Calculated properties

* rhombohedral MgZr(SO₄)₃ (#161): r2SCAN shifted to the HSE06 gap optical absorption edge at 1 μm⁻¹ (direct transitions only) 6.05 eV, calculated blueshift of the absorption onset from the bandgap 0.09 eV, optical absorption edge at 10 μm⁻¹ (direct transitions only) 6.28 eV, absorption coefficient at 589 nm from direct transitions 0.00 per μm, ideal solar conversion efficiency of a 0.5 micron thick PV cell without phonon-assisted absorption 0.0 %
* trigonal LiBaIrF₆ (#149): r2SCAN shifted to the HSE06 gap + SOC optical absorption edge at 1 μm⁻¹ (direct transitions only) 5.17 eV, calculated blueshift of the absorption onset from the bandgap 0.83 eV, optical absorption edge at 10 μm⁻¹ (direct transitions only) 8.84 eV, absorption coefficient at 589 nm from direct transitions 0.00 per μm, ideal solar conversion efficiency of a 0.5 micron thick PV cell without phonon-assisted absorption 0.0 %
* monoclinic C₂H₈Co₃O₁₀S₂ (#14): r2SCAN+rVV10 shifted to the HSE06 gap optical absorption edge at 1 μm⁻¹ (direct transitions only) 4.62 eV, calculated blueshift of the absorption onset from the bandgap 0.17 eV, optical absorption edge at 10 μm⁻¹ (direct transitions only) 4.73 eV, absorption coefficient at 589 nm from direct transitions 0.00 per μm, ideal solar conversion efficiency of a 0.5 micron thick PV cell without phonon-assisted absorption 0.0 %
* triclinic (VO)₃(AsO₄)₂·2H₂O (#2): r2SCAN+U shifted to the HSE06 gap optical absorption edge at 1 μm⁻¹ (direct transitions only) 3.11 eV, calculated blueshift of the absorption onset from the bandgap 0.31 eV, optical absorption edge at 10 μm⁻¹ (direct transitions only) 3.30 eV, absorption coefficient at 589 nm from direct transitions 0.00 per μm, ideal solar conversion efficiency of a 0.5 micron thick PV cell without phonon-assisted absorption 4.2 %
* K2Ti(OH)6 (R-3): r2SCAN+rVV10 shifted to the HSE06 gap optical absorption edge at 1 μm⁻¹ (direct transitions only) 5.15 eV, calculated blueshift of the absorption onset from the bandgap 0.09 eV, optical absorption edge at 10 μm⁻¹ (direct transitions only) 5.51 eV, absorption coefficient at 589 nm from direct transitions 0.00 per μm, ideal solar conversion efficiency of a 0.5 micron thick PV cell without phonon-assisted absorption 0.0 %
* triclinic C₁₆H₁₁F₃N₂O₃ (#2): r2SCAN+rVV10 shifted to the HSE06 gap optical absorption edge at 1 μm⁻¹ (direct transitions only) 3.36 eV, calculated blueshift of the absorption onset from the bandgap 0.01 eV, optical absorption edge at 10 μm⁻¹ (direct transitions only) 3.36 eV, absorption coefficient at 589 nm from direct transitions 0.00 per μm, ideal solar conversion efficiency of a 0.5 micron thick PV cell without phonon-assisted absorption 1.9 %
* CuRuF7 (Imma): r2SCAN shifted to the HSE06 gap optical absorption edge at 1 μm⁻¹ (direct transitions only) 3.07 eV, calculated blueshift of the absorption onset from the bandgap 0.01 eV, optical absorption edge at 10 μm⁻¹ (direct transitions only) 3.08 eV, absorption coefficient at 589 nm from direct transitions 0.00 per μm, ideal solar conversion efficiency of a 0.5 micron thick PV cell without phonon-assisted absorption 3.5 %
* triclinic C₃₀H₂₄O₄P₂ (#2): r2SCAN+rVV10 shifted to the HSE06 gap optical absorption edge at 1 μm⁻¹ (direct transitions only) 4.86 eV, calculated blueshift of the absorption onset from the bandgap 0.05 eV, optical absorption edge at 10 μm⁻¹ (direct transitions only) 5.10 eV, absorption coefficient at 589 nm from direct transitions 0.00 per μm, ideal solar conversion efficiency of a 0.5 micron thick PV cell without phonon-assisted absorption 0.0 %
* monoclinic C₆H₆AgN₃O₄ (#14): r2SCAN+rVV10 shifted to the HSE06 gap optical absorption edge at 1 μm⁻¹ (direct transitions only) 5.01 eV, calculated blueshift of the absorption onset from the bandgap 0.13 eV, optical absorption edge at 10 μm⁻¹ (direct transitions only) 5.92 eV, absorption coefficient at 589 nm from direct transitions 0.00 per μm, ideal solar conversion efficiency of a 0.5 micron thick PV cell without phonon-assisted absorption 0.0 %
* tetragonal Fr₂PbI₂Cl₂ (#139): r2SCAN+rVV10 shifted to the HSE06 gap optical absorption edge at 1 μm⁻¹ (direct transitions only) 3.14 eV, calculated blueshift of the absorption onset from the bandgap 0.01 eV, optical absorption edge at 10 μm⁻¹ (direct transitions only) 4.12 eV, absorption coefficient at 589 nm from direct transitions 0.00 per μm, ideal solar conversion efficiency of a 0.5 micron thick PV cell without phonon-assisted absorption 3.1 %
* C14H14Cl2Zr (C2/c): r2SCAN+rVV10 shifted to the HSE06 gap optical absorption edge at 1 μm⁻¹ (direct transitions only) 3.36 eV, calculated blueshift of the absorption onset from the bandgap 0.08 eV, optical absorption edge at 10 μm⁻¹ (direct transitions only) 3.45 eV, absorption coefficient at 589 nm from direct transitions 0.00 per μm, ideal solar conversion efficiency of a 0.5 micron thick PV cell without phonon-assisted absorption 1.6 %
* monoclinic calcium sulfite (CaSO₃) (#14): r2SCAN shifted to the HSE06 gap optical absorption edge at 1 μm⁻¹ (direct transitions only) 6.56 eV, calculated blueshift of the absorption onset from the bandgap 0.11 eV, optical absorption edge at 10 μm⁻¹ (direct transitions only) 6.59 eV, absorption coefficient at 589 nm from direct transitions 0.00 per μm, ideal solar conversion efficiency of a 0.5 micron thick PV cell without phonon-assisted absorption 0.0 %
* triclinic C₂₂H₃₀MnN₁₂O₈ (#2): r2SCAN+rVV10 shifted to the HSE06 gap optical absorption edge at 1 μm⁻¹ (direct transitions only) 3.97 eV, calculated blueshift of the absorption onset from the bandgap 0.41 eV, optical absorption edge at 10 μm⁻¹ (direct transitions only) 5.36 eV, absorption coefficient at 589 nm from direct transitions 0.00 per μm, ideal solar conversion efficiency of a 0.5 micron thick PV cell without phonon-assisted absorption 0.2 %
* Sr4PbCl10 (I4/m): r2SCAN shifted to the HSE06 gap + SOC optical absorption edge at 1 μm⁻¹ (direct transitions only) 4.88 eV, calculated blueshift of the absorption onset from the bandgap 0.16 eV, optical absorption edge at 10 μm⁻¹ (direct transitions only) 4.88 eV, absorption coefficient at 589 nm from direct transitions 0.00 per μm, ideal solar conversion efficiency of a 0.5 micron thick PV cell without phonon-assisted absorption 0.0 %
* monoclinic ytterbium oxyhydroxide: r2SCAN shifted to the HSE06 gap optical absorption edge at 1 μm⁻¹ (direct transitions only) 4.64 eV, calculated blueshift of the absorption onset from the bandgap 0.04 eV, optical absorption edge at 10 μm⁻¹ (direct transitions only) 4.83 eV, absorption coefficient at 589 nm from direct transitions 0.00 per μm, ideal solar conversion efficiency of a 0.5 micron thick PV cell without phonon-assisted absorption 0.0 %
* MnC2O4·2H2O (C2/c): r2SCAN+U+rVV10 shifted to the HSE06 gap optical absorption edge at 1 μm⁻¹ (direct transitions only) 3.97 eV, calculated blueshift of the absorption onset from the bandgap 0.16 eV, optical absorption edge at 10 μm⁻¹ (direct transitions only) 5.50 eV, absorption coefficient at 589 nm from direct transitions 0.00 per μm, ideal solar conversion efficiency of a 0.5 micron thick PV cell without phonon-assisted absorption 0.0 %
* orthorhombic K₂MgSiO₄ (#29): r2SCAN shifted to the HSE06 gap optical absorption edge at 1 μm⁻¹ (direct transitions only) 6.90 eV, calculated blueshift of the absorption onset from the bandgap 1.01 eV, optical absorption edge at 10 μm⁻¹ (direct transitions only) 7.41 eV, absorption coefficient at 589 nm from direct transitions 0.00 per μm, ideal solar conversion efficiency of a 0.5 micron thick PV cell without phonon-assisted absorption 0.0 %
* monoclinic NaCo₂(SeO₄)₂(OH)·H₂O (#8): r2SCAN+U shifted to the HSE06 gap optical absorption edge at 1 μm⁻¹ (direct transitions only) 4.78 eV, calculated blueshift of the absorption onset from the bandgap 0.70 eV, optical absorption edge at 10 μm⁻¹ (direct transitions only) 5.87 eV, absorption coefficient at 589 nm from direct transitions 0.00 per μm, ideal solar conversion efficiency of a 0.5 micron thick PV cell without phonon-assisted absorption 0.0 %
* CsZnI3 (Cmc21): r2SCAN shifted to the HSE06 gap + SOC optical absorption edge at 1 μm⁻¹ (direct transitions only) 3.85 eV, calculated blueshift of the absorption onset from the bandgap 0.05 eV, optical absorption edge at 10 μm⁻¹ (direct transitions only) 4.42 eV, absorption coefficient at 589 nm from direct transitions 0.00 per μm, ideal solar conversion efficiency of a 0.5 micron thick PV cell without phonon-assisted absorption 0.2 %
* monoclinic AgPuBr₄ (#12): r2SCAN+rVV10 shifted to the HSE06 gap optical absorption edge at 1 μm⁻¹ (direct transitions only) 3.20 eV, calculated blueshift of the absorption onset from the bandgap 0.40 eV, optical absorption edge at 10 μm⁻¹ (direct transitions only) 5.18 eV, absorption coefficient at 589 nm from direct transitions 0.00 per μm, ideal solar conversion efficiency of a 0.5 micron thick PV cell without phonon-assisted absorption 2.9 %
* FrReF8 (P4/nmm): r2SCAN shifted to the HSE06 gap optical absorption edge at 1 μm⁻¹ (direct transitions only) 4.45 eV, calculated blueshift of the absorption onset from the bandgap 0.76 eV, optical absorption edge at 10 μm⁻¹ (direct transitions only) 4.81 eV, absorption coefficient at 589 nm from direct transitions 0.00 per μm, ideal solar conversion efficiency of a 0.5 micron thick PV cell without phonon-assisted absorption 0.0 %
* monoclinic rubidium bismuth molybdate (RbBiMo₂O₈) (#14): r2SCAN shifted to the HSE06 gap optical absorption edge at 1 μm⁻¹ (direct transitions only) 4.06 eV, calculated blueshift of the absorption onset from the bandgap 0.00 eV, optical absorption edge at 10 μm⁻¹ (direct transitions only) 4.08 eV, absorption coefficient at 589 nm from direct transitions 0.00 per μm, ideal solar conversion efficiency of a 0.5 micron thick PV cell without phonon-assisted absorption 0.0 %
* monoclinic sodium yttrium bromide (Na₃YBr₆) (#14): r2SCAN+rVV10 shifted to the HSE06 gap optical absorption edge at 1 μm⁻¹ (direct transitions only) 5.65 eV, calculated blueshift of the absorption onset from the bandgap 0.11 eV, optical absorption edge at 10 μm⁻¹ (direct transitions only) 5.73 eV, absorption coefficient at 589 nm from direct transitions 0.00 per μm, ideal solar conversion efficiency of a 0.5 micron thick PV cell without phonon-assisted absorption 0.0 %
* monoclinic Rb₅AtCl₄ (#12): r2SCAN+rVV10 shifted to the HSE06 gap optical absorption edge at 1 μm⁻¹ (direct transitions only) 4.92 eV, calculated blueshift of the absorption onset from the bandgap 0.52 eV, optical absorption edge at 10 μm⁻¹ (direct transitions only) 6.03 eV, absorption coefficient at 589 nm from direct transitions 0.00 per μm, ideal solar conversion efficiency of a 0.5 micron thick PV cell without phonon-assisted absorption 0.0 %
* triclinic InIBr₂ (#2): r2SCAN+rVV10 shifted to the HSE06 gap optical absorption edge at 1 μm⁻¹ (direct transitions only) 3.26 eV, calculated blueshift of the absorption onset from the bandgap 0.38 eV, optical absorption edge at 10 μm⁻¹ (direct transitions only) 3.64 eV, absorption coefficient at 589 nm from direct transitions 0.00 per μm, ideal solar conversion efficiency of a 0.5 micron thick PV cell without phonon-assisted absorption 2.3 %
* Ca2Sn3O8 (P63mc): r2SCAN shifted to the HSE06 gap optical absorption edge at 1 μm⁻¹ (direct transitions only) 4.25 eV, calculated blueshift of the absorption onset from the bandgap 0.33 eV, optical absorption edge at 10 μm⁻¹ (direct transitions only) 5.41 eV, absorption coefficient at 589 nm from direct transitions 0.00 per μm, ideal solar conversion efficiency of a 0.5 micron thick PV cell without phonon-assisted absorption 0.0 %
* zircon-type samarium arsenate: r2SCAN shifted to the HSE06 gap (remark: 4f levels left out) optical absorption edge at 1 μm⁻¹ (direct transitions only) 6.39 eV, calculated blueshift of the absorption onset from the bandgap 0.31 eV, optical absorption edge at 10 μm⁻¹ (direct transitions only) 7.19 eV, absorption coefficient at 589 nm from direct transitions 0.00 per μm, ideal solar conversion efficiency of a 0.5 micron thick PV cell without phonon-assisted absorption 0.0 %
* monoclinic Sr₃MoN₄ (#15): r2SCAN shifted to the HSE06 gap optical absorption edge at 1 μm⁻¹ (direct transitions only) 3.19 eV, calculated blueshift of the absorption onset from the bandgap 0.18 eV, optical absorption edge at 10 μm⁻¹ (direct transitions only) 3.72 eV, absorption coefficient at 589 nm from direct transitions 0.00 per μm, ideal solar conversion efficiency of a 0.5 micron thick PV cell without phonon-assisted absorption 2.9 %
* monoclinic Rb₂LiVCl₆ (#12): r2SCAN+U+rVV10 shifted to the HSE06 gap optical absorption edge at 1 μm⁻¹ (direct transitions only) 3.15 eV, calculated blueshift of the absorption onset from the bandgap 0.06 eV, optical absorption edge at 10 μm⁻¹ (direct transitions only) 4.24 eV, absorption coefficient at 589 nm from direct transitions 0.00 per μm, ideal solar conversion efficiency of a 0.5 micron thick PV cell without phonon-assisted absorption 0.5 %
* CsPa(AsO4)2 (P-3m1): r2SCAN shifted to the HSE06 gap optical absorption edge at 1 μm⁻¹ (direct transitions only) 5.23 eV, calculated blueshift of the absorption onset from the bandgap 0.52 eV, optical absorption edge at 10 μm⁻¹ (direct transitions only) 5.38 eV, absorption coefficient at 589 nm from direct transitions 0.00 per μm, ideal solar conversion efficiency of a 0.5 micron thick PV cell without phonon-assisted absorption 0.0 %
* monoclinic CaVF₇ (#11): r2SCAN shifted to the HSE06 gap optical absorption edge at 1 μm⁻¹ (direct transitions only) 4.57 eV, calculated blueshift of the absorption onset from the bandgap 0.15 eV, optical absorption edge at 10 μm⁻¹ (direct transitions only) 4.86 eV, absorption coefficient at 589 nm from direct transitions 0.00 per μm, ideal solar conversion efficiency of a 0.5 micron thick PV cell without phonon-assisted absorption 0.0 %
* monoclinic KZn₂Br₅ (#11): r2SCAN+rVV10 shifted to the HSE06 gap optical absorption edge at 1 μm⁻¹ (direct transitions only) 4.64 eV, calculated blueshift of the absorption onset from the bandgap 0.27 eV, optical absorption edge at 10 μm⁻¹ (direct transitions only) 5.43 eV, absorption coefficient at 589 nm from direct transitions 0.00 per μm, ideal solar conversion efficiency of a 0.5 micron thick PV cell without phonon-assisted absorption 0.0 %